Calculated properties

r²SCAN+rVV10 gives the reaction phenol → OPh* + H* (by O-H scission, with the H going to the surface's N) on bare (100) face of TiN (1.16 nm² cell) a bond distance of the new H-N bond in the final state of 1.03 Å. ωB97M-V/SMD//B3LYP-D4 predicts that Si-Ge bond oxidation by H2O2 + HCl in water (SiGe, cluster model SiH2(GeH3)-GeH3) (3 further explicit waters, etchant at 1 mol/L, its parts already together, one-step oxidation) (remark: this method missed its lab check; the change with temperature is unreliable; ωB97M-V's barriers for Ge and SiGe are far above those from measured etch rates) has a ΔG‡ at 80 °C (maximum rise in G from the reactants or any prior minimum) of 148.5 kJ/mol and a log10 of the per-bond transition state theory rate in s⁻¹ at 80 °C with 1 M preformed etchant complex of -9.1. harmonic transition-state theory on RPBE//rev-vdW-DF2 gives H* + BCl* → B* + HCl* on Rh(211) (remark: freeing the products takes more than this barrier; probably too high; only an estimate, as no saddle converged; a reactant or product has no intact minimum) a log10 of the forward rate coefficient in s⁻¹ per surface site at 200 °C, for unit coverages of the reactants of 2.6, a log10 of the forward rate coefficient in s⁻¹ per surface site at 300 °C, for unit coverages of the reactants of 4.7 and a log10 of the forward rate coefficient in s⁻¹ per surface site at 400 °C, for unit coverages of the reactants of 6.2. PBE0-D3(BJ) predicts that the gas-phase reaction CHCF → CCF + H has an enthalpy of reaction at 298 K of 546.7 kJ/mol and a reaction entropy at 298 K and 1 bar of 128 J/(mol K). binary-encounter-Bethe (BEB) theory on Hartree-Fock orbitals with an ωB97M-V threshold predicts that gaseous NH2Br (name: bromoamine) (remark: not checked against measurements) has an electron-impact TICS at 10 eV of 0.00168 Å², an electron-impact TICS at 12 eV of 0.377 Å², an electron-impact TICS at 15 eV of 1.24 Å², an electron-impact TICS at 20 eV of 2.74 Å², an electron-impact TICS at 30 eV of 4.75 Å² and an electron-impact TICS at 50 eV of 6.31 Å². ωB97M-V//ωB97X-D3(BJ) predicts that the gas-phase dissociation GaH3(OH2)⁻ (in loosely held pieces) → GaH2(OH2) + H⁻ (remark: not checked against measurements) has a dissociation energy D_0 of 2.92 eV. DFT (r2SCAN) gives a Ga atom (bonded to 5 O at 1.82 to 2.19 Å) in amorphous Ga2O3 (defect-free, quenched sample 3) (remark: such values missed their lab check; a learned potential made the glass; the sign means little, as η is near 1) a gallium-71 quadrupolar coupling C_Q of 21.5 MHz and a quadrupolar asymmetry parameter ηQ of 0.96. PBEsol + Boltzmann transport predicts that CsCl-type IrAl (remark: the same calculation in r2SCAN missed its lab check) has a phonon-limited electrical resistivity at 295 K of 3.23 μΩ cm, a phonon-limited electrical resistivity at 373 K of 4.24 μΩ cm and a phonon-limited electrical resistivity at 673 K of 7.82 μΩ cm. PBEsol on r²SCAN geometries gives the model's 26 O atoms bonded to two Hf and one Zr in the orthorhombic Hf0.5Zr0.5O2 in a stack of orthorhombic Hf0.5Zr0.5O2 between TiN(111) electrodes (remark: atoms' shifts narrowly missed their lab check; one small model of the interface; the stack's own moments are left out; the shift's zero is unsure by a few tenths of an eV) a mean initial-state O 1s binding-energy shift (relative to the mean line 3 to 5.5 Å from the metal in the orthorhombic Hf0.5Zr0.5O2) of -0.33 eV, a lowest initial-state O 1s binding-energy shift (relative to the mean line 3 to 5.5 Å from the metal in the orthorhombic Hf0.5Zr0.5O2) of -0.50 eV and a highest initial-state O 1s binding-energy shift (relative to the mean line 3 to 5.5 Å from the metal in the orthorhombic Hf0.5Zr0.5O2) of -0.06 eV. rev-vdW-DF2//r²SCAN+rVV10 predicts that the reaction ethanedithiol → C2H5S2* + H* (by S-H scission, opening one of the surface's Si-O bonds; ethanedithiol = 1,2-ethanedithiol) on methylated a-SiO2 (SiOCH model) with 2.8 Si-CH3 and 1.4 OH per nm² (1.45 nm² cell) (remark: not checked against measurements; one patch of a glass that a learned potential made; the slab may have a lower form) has a reaction energy to the adsorbed products, relative to the separated reactants of -0.21 eV. r²SCAN with HSE06 band edges predicts that hafnium at the tantalum position in orthorhombic tritantalum pentanitride (on the 4c site with 6 N neighbours at a mean 2.08 Å, with the pure elements as reservoirs) (remark: not checked against measurements) has a ΔHf (EF = E_VBM + Eg/2) of -0.62 eV and a most stable charge state with the Fermi level at midgap of -1 e. r²SCAN+rVV10 predicts that the reaction AsH2C(CH3)3(g) → AsHC(CH3)3* + H* (dissociative adsorption) at two top atoms that surface each other across a trough (bare Si and bare Si) on otherwise H-passivated Si(110) surface (1.25 nm² cell) (remark: the saddle covers only part of the step) has a d(As–Si) at the TS (bond formed) of 2.83 Å, a d(H–Si) at the TS (bond formed) of 3.17 Å, a transition-state interatomic distance of the As–H bond broken in the reaction of 1.51 Å and a lower bound on the imaginary frequency of the transition state of 45 1/cm.